1. W(110) (clean surface), surface W atom (bonded to H and 10 W, and to Si of the adsorbate; level with the adsorbate-free surface's top heavy atom) beside reacted SiHCl3 (split into Cl2HSi (on W) and Cl (on W)), adsorbate coverage of 0.88 per nm²: RPBE ΔSCF on r²SCAN+rVV10 geometries (remark: its lab check passed, but had no case like this; other products may be lower) core-level W 4f7/2 binding energy (from the Fermi level, calibrated to one measured line) 31.03 eV, core-level W 4f7/2 binding-energy shift (relative to the substrate's own line) -0.37 eV